DyTiFe₅Co₆ (space group Imm2)
functional: r2SCAN+DMFT at 600 K with a fixed double counting
resistivity's change with a tenth of the assumed scattering rate: 7 %
paramagnet's electronic thermal conductivity at 600 K by DMFT: 14.9 W/(m K)

wolframite-type manganese molybdate
functional: r²SCAN
shear modulus: 49 GPa
Young's modulus: 131 GPa